Computed values

The reaction Hf-N + H2O → Hf-OH + H-N of one molecule with one Hf-N bond in amorphous Hf2Si2O5N2 (at one 2.08 Å bond picked for a low transition state and for a low product, with the attacked Hf bonded to 3 N and 2 O, and the leaving N to 1 Si and 2 Hf at angles of 97° and 117° to the bond, with the molecule beside it, before it reacts) was studied in r2SCAN+rVV10 (remark: a learned potential made the glass; other bonds change too), where its Hf···N separation of the attacked centre and the leaving atom equals 2.10 Å, its Hf–O distance (attacked atom to the molecule's O) equals 3.08 Å, its distance between the attacking molecule's oxygen and the transferring hydrogen equals 1.01 Å and its r(leaving N···transferred H) equals 1.89 Å.